Computed values

crystal	functional	Si-C bond length to the leaving ligand in the reactant [angstrom]	total Wiberg-Mayer bond index to the leaving ligand	relaxed force constant of the breaking bond [N/m]	total Bader charge of the departing ligand in the reactant complex [e]	electronic bond dissociation energy without fragment relaxation [kJ/mol]
gas-phase reaction Si(iBu)(OMe)3 → Si(OMe)3 + iBu	PBE0-D3(BJ)	1.857	0.82	298	-0.69	432
gas-phase reaction SiPhF3 → SiF3 + Ph	PBE0-D3(BJ)	1.828	0.84	343	-0.67	464
the gas-phase reaction Si(CH2SiMe3)(OMe)3 → Si(OMe)3 + CH2SiMe3	PBE0-D3(BJ)	1.842	0.83	306	-0.69	455
gas-phase reaction Si(CH2Ph)(NMe2)3 → Si(NMe2)3 + CH2Ph	PBE0-D3(BJ)	1.892	0.77	253	-0.72	395
gas-phase reaction SiH2Me2 → SiH2Me + Me	PBE0-D3(BJ)	1.871	0.93	288	-0.69	418
gas-phase reaction SiH2(CO) → SiH2 + CO	PBE0-D3(BJ)	1.867	1.16	211	-0.37	148
gas-phase reaction Si(CF3)(OMe)3 → Si(OMe)3 + CF3	PBE0-D3(BJ)	1.930	0.69	256	-0.78	404
the gas-phase reaction SiHMe3 → SiHMe2 + Me	PBE0-D3(BJ)	1.873	0.91	285	-0.70	422